## ZrTiN2 in C2/m
MACE-MPA-0 (machine-learned potential) results
volume per atom: 11.0 A^3/atom

## Y-Pt-Au-Zn compound Y₂PtAuZn₂ in P4mm, 2 + 2 superlattice
DFT (PBEsol) results
remark: doubtful: the k-mesh, or the interpolation on it, may be too coarse
density of states N(E) averaged over approximately E_F ± 0.4 eV: 0.435 states/eV per atom

## niobium diselenide (NbSe₂), 2D sheet, two layers, turned 180°, Se over a hollow
DFT-LDA results
work function Φ: 5.84 eV

## BiSbSe2Te, sheet, two layers, turned 180°, Se over Sb
PET-OMat-S+D3(BJ) (machine-learned potential) results
interlayer binding energy E_b of the two sheets: 0.337 J m⁻²

## lead selenide (PbSe), 2D sheet, two layers, parallel, Pb over Se
rev-vdW-DF2 results
calculated minimum vertical band gap: 0.600 eV

## boron nitride (BN), 2D sheet, two layers, turned 180°, N over a hollow
PBE+D2 results
CBM depth below vacuum: 1.90 eV

## ZnHgSeTe in P3m1
DFT (PBEsol) results
E_form: -0.32 eV/atom

## Fe-Pt-Ni compound FePtNi₂ in P2/m
DFT (PBE) results
density of states N(E) averaged over approximately E_F ± 0.4 eV: 1.095 states/eV per atom
spin polarisation of the electronic states near the Fermi level: -59.36 %
highest spin moment of any atom: 2.877 μ_B

## SnSSe, 2D sheet, two layers, turned 180°, Se over S
r2SCAN+D3(BJ) results
remark: doubtful
IP: 6.65 eV

## Co₂Rh₂Ru₂TiTa in Pmmm, 2 + 2 superlattice
DFT (PBE) results
E_form: -0.33 eV/atom

## Sb₂SeTe₂, 2D sheet, two layers, parallel, Se over Te
PBE+D3(BJ) results
remark: doubtful
IP: 4.37 eV

## Al₂SeS, 2D sheet, two layers, parallel, Se over S
HSEsol results
remark: doubtful
CBM depth below vacuum: 4.02 eV

## NiSO, sheet
rev-vdW-DF2 results
E_form: -0.41 eV/atom

## AlSbO₃ in Pm-3m
DFT (PBEsol) results
E_form: -1.94 eV/atom

## Ga₂TeSe, 2D sheet, two layers, turned 180°, Te over Ga
PBE+D3(BJ) results
remark: doubtful
CBM depth below vacuum: 4.53 eV

## HgGeSe₂, 2D sheet
HSE06@PBE results
calculated minimum vertical band gap: 0.692 eV